| crystal | symmetry | system | experiment | theory | remark | result |
|---|---|---|---|---|---|---|
| TiIrGeSi | P4mm, No. 99 | - | - | r2SCAN | - | density 9.808 g/cm³; mean distance to the nearest neighbour 2.608 Å; lattice constant a 2.901 Å; lattice constant c 6.854 Å; mean distance from the Ti site to its 13 nearest neighbours 2.819 Å |
| 18R-zinc(II) sulfide | - | - | a = 3.82, c = 46.8 Å (15R, hexagonal axes); ZnS (phase not stated): density = 4.079 g/cm³ (300 K) | PBEsol | - | density 4.210 g/cm³; mean distance to the nearest neighbour 2.319 Å; lattice constant a 3.786 Å; lattice constant c 55.73 Å; mean distance from the S site to its 4 nearest neighbours 2.320 Å |
| TiV2C2N | C2 | - | - | r2SCAN | - | density 5.680 g/cm³; mean distance to the nearest neighbour 2.074 Å; mean distance from Ti to its 6 nearest neighbours 2.102 Å; mean distance from V to its 6 nearest neighbours 2.087 Å |
| Be3Hg2ZnS6 | P3m1, No. 156 | - | - | HSE06 | - | density 5.071 g/cm³; mean distance to the nearest neighbour 2.216 Å; lattice constant a 3.700 Å; lattice constant c 18.95 Å; mean distance from the Be site to its 4 nearest neighbours 2.193 Å |
| LaBiO4 | I4_1/a, No. 88 | - | - | r2SCAN | - | density 7.604 g/cm³; mean distance to the nearest neighbour 2.097 Å; lattice constant a 5.540 Å; lattice constant c 11.72 Å; mean distance from the Bi site to its 4 nearest neighbours 2.020 Å |
| Ta4W2Ru3 | P-3m1 | - | - | r2SCAN | - | density 16.07 g/cm³; mean distance to the nearest neighbour 2.683 Å; lattice constant a 4.495 Å; lattice constant c 8.235 Å; mean distance from the Ru site to its first shell of neighbours 2.894 Å |
| Ge2SSe3 | Pm, No. 6 | - | - | r2SCAN+D3(BJ) | - | density 5.181 g/cm³; mean distance to the nearest neighbour 2.485 Å; lattice constant a 6.086 Å; lattice constant b 3.552 Å; lattice constant c 6.142 Å; β of the conventional cell 90.00 ° |
| RbMgAsBrCl5 | P1, No. 1 | - | - | HSE06 | - | density 2.618 g/cm³; mean distance to the nearest neighbour 2.587 Å; lattice constant a 6.509 Å; lattice constant b 6.626 Å; lattice constant c 7.470 Å; mean distance from Cl to its 2 nearest neighbours 2.507 Å |
| AuPd3In2 | Amm2, No. 38 | - | - | r2SCAN | - | density 12.14 g/cm³; mean distance to the nearest neighbour 2.775 Å; lattice constant a 4.272 Å; lattice constant b 3.649 Å; lattice constant c 13.09 Å; mean distance from the Pd site to its 12 nearest neighbours 2.906 Å |
| Be4SeO7 | F-43m, No. 216 | - | - | r2SCAN | - | density 3.716 g/cm³; mean distance to the nearest neighbour 1.620 Å; lattice constant a 7.403 Å; mean distance from the Se site to its 6 nearest neighbours 1.814 Å |
| ScTaB2 | Amm2, No. 38 | - | - | r2SCAN | - | density 8.497 g/cm³; mean distance to the nearest neighbour 2.143 Å; lattice constant a 3.139 Å; lattice constant b 3.400 Å; lattice constant c 9.065 Å; mean distance from the Ta site to its 6 nearest neighbours 2.401 Å |
| Sr3Sc2Cu2O5Te2 | I4/mmm | - | - | HSE06 | - | density 5.571 g/cm³; mean distance to the nearest neighbour 2.350 Å; lattice constant a 4.152 Å; lattice constant c 28.18 Å; mean distance from the Te site to its 4 nearest neighbours 2.653 Å |
| Ti4Ni3 | P6/mmm, No. 191 | - | - | r2SCAN | - | density 6.428 g/cm³; mean distance to the nearest neighbour 2.489 Å; lattice constant a 4.800 Å; lattice constant c 4.758 Å; mean distance from the Ti site to its first shell of neighbours 2.822 Å |
| WMnFeAl | F-43m, No. 216 | -1% biaxial strain parallel to (001) | - | r2SCAN | - | density 11.00 g/cm³; mean distance to the nearest neighbour 2.508 Å; shortest distance from W to its first shell of neighbours 2.508 Å; longest distance from W to its first shell of neighbours 2.508 Å; strain normal to the (001) plane 0.693 % |
| Sc2BiGaO | P4/mmm | - | - | r2SCAN | - | density 6.538 g/cm³; mean distance to the nearest neighbour 2.421 Å; mean distance from Sc to its 2 nearest neighbours 2.137 Å; mean distance from Bi to its 2 nearest neighbours 2.673 Å |
| W2Ru2CuAl3 | P4mm, No. 99 | - | - | r2SCAN | - | density 10.24 g/cm³; mean distance to the nearest neighbour 2.645 Å; lattice constant a 3.848 Å; lattice constant c 7.824 Å; mean distance from the Ru site to its 12 nearest neighbours 2.685 Å |
| Mg2ZnTe3 | P-3m1, No. 164 | - | - | r2SCAN | - | density 5.412 g/cm³; mean distance to the nearest neighbour 2.924 Å; lattice constant a 4.152 Å; lattice constant c 10.21 Å; mean distance from the Te site to its 6 nearest neighbours 2.940 Å |
| Mo4S7Se | Cm, No. 8 | - | - | r2SCAN+D3(BJ) | - | density 5.219 g/cm³; mean distance to the nearest neighbour 2.409 Å; lattice constant b 3.185 Å; lattice constant c 5.514 Å; β of the conventional cell 102.5 °; mean distance from the Mo site to its 6 nearest neighbours 2.416 Å |
| CaPb2Br2Cl4 | Cm | - | - | r2SCAN+rVV10 | - | density 4.534 g/cm³; mean distance to the nearest neighbour 2.811 Å; lattice constant a 17.04 Å; lattice constant b 4.250 Å; lattice constant c 7.648 Å; β of the conventional cell 90.11 ° |
| MoTa2NbC4 | P4/mmm | - | - | r2SCAN | - | density 11.34 g/cm³; mean distance to the nearest neighbour 2.205 Å; lattice constant a 3.143 Å; lattice constant c 8.881 Å; mean distance from the Mo site to its 6 nearest neighbours 2.218 Å |
| Cs2ThAu2Te4 | C2/m, No. 12 | - | - | PBEsol | doubtful | density 7.014 g/cm³; lattice constant a 19.06 Å; lattice constant c 8.258 Å; β of the conventional cell 113.2 °; mean distance from the Cs site to its 10 nearest neighbours 3.961 Å |
| InAlS2 | C2/c | - | - | PBEsol | - | density 3.680 g/cm³; mean distance to the nearest neighbour 2.432 Å; lattice constant a 9.813 Å; lattice constant b 8.042 Å; lattice constant c 5.883 Å; β of the conventional cell 126.8 ° |
| Rb4OBrI | I4mm, No. 107 | - | - | r2SCAN | - | density 3.482 g/cm³; mean distance to the nearest neighbour 2.982 Å; lattice constant a 5.498 Å; lattice constant c 17.82 Å; mean distance from the Rb site to its first shell of neighbours 2.728 Å |
| NiMn | R-3m, No. 166 | - | - | r2SCAN | - | density 7.716 g/cm³; mean distance to the nearest neighbour 2.509 Å; lattice constant a 2.617 Å; lattice constant c 24.73 Å; mean distance from the Mn site to its 12 nearest neighbours 2.610 Å |
| germanium oxide | Cc, No. 9 | - | GeO2 (α): density = 6.239 g/cm³ | r2SCAN | - | density 3.586 g/cm³; mean distance to the nearest neighbour 1.737 Å; lattice constant a 5.121 Å; lattice constant b 8.883 Å; lattice constant c 8.525 Å; β of the conventional cell 91.70 ° |
| LiAgTe | P-6m2, No. 187 | - | - | r2SCAN | - | density 5.162 g/cm³; mean distance to the nearest neighbour 2.920 Å; lattice constant a 4.642 Å; lattice constant c 4.178 Å; mean distance from the Li site to its 12 nearest neighbours 3.398 Å |
| CaZn2La | Fm-3m, No. 225 | - | - | r2SCAN | - | density 5.054 g/cm³; mean distance to the nearest neighbour 3.209 Å; lattice constant a 7.411 Å; mean distance from the Zn site to its 8 nearest neighbours 3.209 Å |
| CdPb5Se6 | C2/m, No. 12 | - | - | PBEsol | - | density 8.192 g/cm³; mean distance to the nearest neighbour 2.927 Å; lattice constant a 7.392 Å; lattice constant b 12.75 Å; lattice constant c 7.404 Å; β of the conventional cell 109.5 ° |
| Cs3KGaI5 | P1 | - | - | PBEsol | - | density 3.866 g/cm³; mean distance to the nearest neighbour 3.404 Å; lattice constant a 7.467 Å; lattice constant b 8.821 Å; lattice constant c 8.911 Å; mean distance from K to its 6 nearest neighbours 3.601 Å |
| MoVRuC | P-3m1, No. 164 | - | - | r2SCAN | - | density 8.931 g/cm³; mean distance to the nearest neighbour 2.202 Å; lattice constant a 2.910 Å; lattice constant c 13.18 Å; mean distance from the Mo site to its 3 nearest neighbours 2.080 Å |
| NbVN2 | Pmm2, No. 25 | superlattice with a 3 + 3 repeat | - | PBEsol | - | density 7.473 g/cm³; mean distance to the nearest neighbour 2.115 Å; lattice constant a 2.748 Å; lattice constant b 2.836 Å; lattice constant c 14.70 Å; mean distance from Nb to its 6 nearest neighbours 2.172 Å |
| TiTa2V3N6 | P3m1, No. 156 | - | - | r2SCAN | - | density 9.406 g/cm³; mean distance to the nearest neighbour 2.113 Å; lattice constant a 2.839 Å; lattice constant c 16.35 Å; mean distance from the V site to its 6 nearest neighbours 2.092 Å |